With r2SCAN, we obtain for hexagonal K2HfH6 in P-62m a cell volume per atom of 12.5 Å³/atom. Calculations on tetragonal magnesium selenide in P42/mnm ((100) biaxial strain, ε∥ = +1.6%, ε⊥ = 0) with rev-vdW-DF2 yield a ΔE vs. the undeformed cell of 3.031 meV per atom and a mean biaxial stress (tension positive) of 1.423 GPa. With r2SCAN, we obtain for orthorhombic TaCr2N in Cmmm (remark: without LO-TO splitting) a highest optical phonon frequency at Γ of 637 1/cm. With HSE06, we obtain for trigonal LiCaYF6 in P3 a lowest zone-center optical phonon frequency (negative if imaginary) of 113.0 1/cm.